Task: estimate the r2SCAN meta-GGA result for Mg₂Rh₃Te (No. 164).
Answer: density of electronic states at ε_F 0.53 per eV per atom

Task: estimate the r2SCAN meta-GGA result for RuCu₂Al₃ (No. 123).
Answer: density of electronic states at ε_F 0.17 per eV per atom

Task: estimate the r2SCAN meta-GGA result for FePd₈Zn₂ (No. 71).
Answer: density of electronic states at ε_F 0.52 per eV per atom

Q: What does r²SCAN+rVV10 give for PdSeS (No. 156)?
A: The density of electronic states at ε_F is 0.35 per eV per atom.

Q: What does r2SCAN meta-GGA give for Yb₄Ni₁₀Ga₂₁ (No. 12)?
A: The density of electronic states at ε_F is 0.46 per eV per atom.

Q: What does r2SCAN meta-GGA give for Y₂ScHf₃N₆ (No. 12)?
A: The density of electronic states at ε_F is 0.22 per eV per atom.

Task: estimate the r2SCAN meta-GGA result for LaMg₃Rh (No. 11).
Answer: density of electronic states at ε_F 0.45 per eV per atom

Task: estimate the r2SCAN meta-GGA result for Ra₂Ag₅AmS₆ (No. 12).
Answer: density of electronic states at ε_F 0.15 per eV per atom

Task: estimate the r2SCAN meta-GGA result for Ca5Sn (Cmmm).
Answer: density of electronic states at ε_F 0.59 per eV per atom

Q: What does r2SCAN meta-GGA give for GdNi₂Si₂ (No. 139)?
A: The density of electronic states at ε_F is 0.64 per eV per atom.

Q: What does r2SCAN meta-GGA give for TiAu₅Zn₄ (No. 47)?
A: The density of electronic states at ε_F is 0.35 per eV per atom.

Q: What does r²SCAN+rVV10 give for La₄O (No. 221)?
A: The density of electronic states at ε_F is 1.07 per eV per atom.

Task: estimate the r2SCAN meta-GGA result for Fe2Rh4ZnAl (P4/mmm).
Answer: density of electronic states at ε_F 0.098 per eV per atom

Task: estimate the r2SCAN meta-GGA result for Zr₆SnN (No. 148).
Answer: density of electronic states at ε_F 0.51 per eV per atom

Q: What does r2SCAN meta-GGA give for Ce₂Ni₃Si₅ (No. 72)?
A: The density of electronic states at ε_F is 0.64 per eV per atom.

Q: What does r2SCAN meta-GGA give for Y₂Rh₂Sb (No. 71)?
A: The density of electronic states at ε_F is 0.39 per eV per atom.

Q: What does r2SCAN meta-GGA give for LaY5Al4 (P4/mmm)?
A: The density of electronic states at ε_F is 0.52 per eV per atom.

Task: estimate the r²SCAN+rVV10 result for Ca₅Bi₂As₂ (No. 64).
Answer: density of electronic states at ε_F 0.38 per eV per atom

Q: What does r2SCAN meta-GGA give for ScCrRh₄Ga₂ (No. 123)?
A: The density of electronic states at ε_F is 0.46 per eV per atom.

Task: estimate the r2SCAN meta-GGA result for TbAl (Pbcm).
Answer: density of electronic states at ε_F 0.52 per eV per atom

Q: What does r2SCAN meta-GGA give for YbRh2SiP (I4mm)?
A: The density of electronic states at ε_F is 0.60 per eV per atom.

Task: estimate the r2SCAN meta-GGA result for Ca₃Ni₂Ge₇ (No. 65).
Answer: density of electronic states at ε_F 0.45 per eV per atom

Task: estimate the r2SCAN meta-GGA result for Nb₂Ru₅AlSi₂ (No. 127).
Answer: density of electronic states at ε_F 0.27 per eV per atom

Q: What does r²SCAN+rVV10 give for platinum(VI) fluoride (No. 62)?
A: The density of electronic states at ε_F is 0.88 per eV per atom.